## Sc₂Ta₃Ge₄(100) slab in No. 14
r2SCAN results
surface energy γ: 1.16 J/m^2

## L21 Cu₂TiIn(331) slab
r2SCAN results
surface energy γ: 1.59 J/m^2

## Pr₃BiO₆(111) slab in No. 206
r2SCAN results
surface energy γ: 0.69 J/m^2

## Tm2Ni2In in Cmmm, (111) surface, no spin
r2SCAN results
surface energy γ: 1.30 J/m^2

## NbPd6In in P4/mmm, (001) surface
r2SCAN results
surface energy γ: 1.48 J/m^2

## HoTe₃(010) slab in No. 63
r2SCAN+D3 results
surface energy γ: 0.21 J/m^2

## Mg2ZnS3 in Cmc21, (310) surface
r2SCAN+rVV10 results
surface energy γ: 0.68 J/m^2

## YNiCu(110) slab in No. 51, without spin polarization
r2SCAN results
surface energy γ: 1.35 J/m^2

## CaRu₂Al₂B(001) slab in No. 123
PBEsol results
surface energy γ: 1.24 J/m^2

## Au₇Hg(331) slab in No. 225
PBEsol results
surface energy γ: 0.99 J/m^2

## Ag₈In₇HfTe₈Se₈(010) slab in No. 5
r2SCAN+rVV10 results
surface energy γ: 0.43 J/m^2

## Bi2TeS5 in Cmcm, (100) surface
r2SCAN+rVV10 results
remark: perhaps lowered by a distortion
surface energy γ: 0.21 J/m^2

## AgCuZnSiTe₄(110) slab in No. 82
r2SCAN+rVV10 results
surface energy γ: 0.61 J/m^2

## Hf₂BN(010) slab in No. 63
r2SCAN results
surface energy γ: 1.72 J/m^2

## NaSrP(101̄1) slab in No. 189
r2SCAN results
surface energy γ: 0.70 J/m^2

## Ga₂S₃(011̄3) slab in No. 164
r2SCAN+rVV10 results
remark: perhaps lowered by a distortion
surface energy γ: 0.25 J/m^2